First-principles data

Task: estimate the r2SCAN result for HfNi<sub>4</sub> (P4/mmm, #123).
Answer: ΔH<sub>f</sub> -0.36 eV atom⁻¹

Task: estimate the r2SCAN+U result for CuMg30NiO32 (P4/mmm).
Answer: ΔH<sub>f</sub> -2.91 eV atom⁻¹

Q: What does r2SCAN give for Sc<sub>4</sub>Zr<sub>2</sub>S<sub>9</sub> (P-3c1, #165)?
A: The ΔH<sub>f</sub> is -2.02 eV atom⁻¹.

Q: What does r2SCAN give for Ta<sub>2</sub>PdPt<sub>6</sub> (C2/m, #12)?
A: The ΔH<sub>f</sub> is -0.62 eV atom⁻¹.

Q: What does r2SCAN give for Ra3In2O5F2 (I4/mmm)?
A: The ΔH<sub>f</sub> is -2.71 eV atom⁻¹.

Q: What does r2SCAN+rVV10 give for AlSe<sub>2</sub> (C2/m, #12)?
A: The ΔH<sub>f</sub> is -0.72 eV atom⁻¹.

Task: estimate the r2SCAN result for La<sub>2</sub>Cu<sub>4</sub>Ge<sub>3</sub>As (P4mm, #99).
Answer: ΔH<sub>f</sub> -0.64 eV atom⁻¹

Task: estimate the r2SCAN result for La<sub>5</sub>NiAg<sub>4</sub> (P4/mmm, #123).
Answer: ΔH<sub>f</sub> -0.24 eV atom⁻¹

Task: estimate the r2SCAN result for Sc<sub>4</sub>IrGe<sub>8</sub> (Pmm2, #25).
Answer: ΔH<sub>f</sub> -0.54 eV atom⁻¹

Q: What does r2SCAN+U give for Cs<sub>3</sub>Mn<sub>2</sub>Cl<sub>2</sub>F<sub>5</sub> (I4/mmm, #139)?
A: The ΔH<sub>f</sub> is -2.69 eV atom⁻¹.

Q: What does r2SCAN+rVV10 give for TlScSn2Br8 (P-1)?
A: The ΔH<sub>f</sub> is -1.19 eV atom⁻¹.

Q: What does r2SCAN give for Sr<sub>8</sub>RhAu<sub>2</sub>In (P2/m, #10)?
A: The ΔH<sub>f</sub> is -0.39 eV atom⁻¹.

Q: What does r2SCAN give for MnPd<sub>12</sub>Pt<sub>3</sub> (P4/mmm, #123)?
A: The ΔH<sub>f</sub> is -0.11 eV atom⁻¹.

Q: What does r2SCAN+rVV10 give for CsKNaSb (P-3m1, #164)?
A: The ΔH<sub>f</sub> is -0.58 eV atom⁻¹.

Task: estimate the r2SCAN result for Hf<sub>5</sub>Ru<sub>4</sub>Al (P4/mmm, #123).
Answer: ΔH<sub>f</sub> -0.72 eV atom⁻¹

Task: estimate the r2SCAN result for Ca<sub>5</sub>Mg<sub>4</sub> (I4/mmm, #139).
Answer: ΔH<sub>f</sub> -0.01 eV atom⁻¹